DFT results

formula, case, functional, remark, energy relative to the polar o-phase (Pca2_1) film [meV per formula unit]
"Pca2₁ HfO2 with 3.12% Ba on cation sites, compensated by vacancies on 1.56% of O sites", "clamped to the polar phase's (001) plane at -3% biaxial strain, in its own lowest orientation, one quasi-random Hf31BaO63 cell", LDA, not checked against measurements, -62.7
"vacancy-compensated Ba-doped ZrO2 (monoclinic, P21/c) with 3.12% Ba on cation sites and 1.56% vacancies on O sites", "clamped to the polar phase's (001) plane at -1% biaxial strain, in its own lowest orientation, one quasi-random Zr31BaO63 cell", LDA, not checked against measurements, -16.4
tetragonal HfO2 (P42/nmc), "clamped to the polar phase's (101) plane at +1% biaxial strain, in its own lowest orientation", HSE06 on r2SCAN+rVV10 geometries, the same calculation in r2SCAN+rVV10 missed its lab check, 75.3
"vacancy-compensated Ga-doped Hf0.5Zr0.5O2 (monoclinic, P21/c) with 6.25% Ga on cation sites and 1.56% vacancies on O sites", "clamped to the polar phase's (001) plane at -1% biaxial strain, in its own lowest orientation, one quasi-random Hf15Zr15Ga2O63 cell", LDA, not checked against measurements, -28.6